Simulation summary

a-HfO2 with 6.7 F/nm², reaction [C4H9S]* + Ru(tmm)(CO)3 → [C4H9S]Ru(tmm)(CO)2* + CO (Ru(tmm)(CO)3 = tricarbonyl(trimethylenemethane)ruthenium) at a full inhibitor layer of butanethiol (bound by BuSH + F* → C4H9S* + HF; 4.2 per nm²), less one molecule per cell,, at a gas pressure of 10 Pa, in a 1.19 nm² simulation cell
functional: transition-state theory on rev-vdW-DF2//r2SCAN+rVV10
remark: not checked against measurements; an unconfirmed saddle; one patch of a glass that a learned potential made; the slab has a lower form; with estimated vibrations
log k (base 10, k in s⁻¹) for the surface reaction from the adsorbed state at 250 °C: -6.0

amorphous MoO3 with 4.1 OH per nm² (a model of molybdenum's native oxide), reaction O-H* + Ru(tmm)(CO)3 → O-Ru(CO)3(tmm·H)* (Ru(tmm)(CO)3 = tricarbonyl(trimethylenemethane)ruthenium) at a full inhibitor layer of butylphosphonic acid (bound by BuPO3H2 + OH* → PC4H10O3* + H2O; 3.4 per nm²), less one molecule per cell,, 1.46 nm² cell, gas at 10 Pa
functional: transition-state theory on optB88-vdW//r2SCAN+rVV10
remark: not checked against measurements; a structure isn't fully relaxed; from a constrained structure, not a true saddle; one patch of a glass that a learned potential made; the reference layer relaxed to a lower form; with estimated vibrations
log k (base 10, k in s⁻¹) for the surface reaction from the adsorbed state at 250 °C: -1.2